Calculated properties

MnO$_{2}$Rb [P-1, No. 2] by r2SCAN meta-GGA -> volume per atom 17.1 Å3/atom
Al$_{3}$Ge$_{3}$La [R-3, No. 148] by r²SCAN+rVV10 -> volume per atom 23.3 Å3/atom
Y3Sc2Ge3 [P63/mcm] by r2SCAN meta-GGA -> volume per atom 23.0 Å3/atom
CMoNb [Fdd2, No. 43] by r2SCAN meta-GGA -> volume per atom 13.1 Å3/atom
NiSTl [P2$_{1}$/c, No. 14] by DFT-LDA -> volume per atom 19.1 Å3/atom
AsLaOS$_{2}$ [P2$_{1}$/c, No. 14] by rev-vdW-DF2 -> volume per atom 21.7 Å3/atom
K3Ca2Cl7 [I4/mmm] by r²SCAN+rVV10 -> volume per atom 30.5 Å3/atom
Hf7Au10 [Cmce] by r2SCAN meta-GGA -> volume per atom 18.9 Å3/atom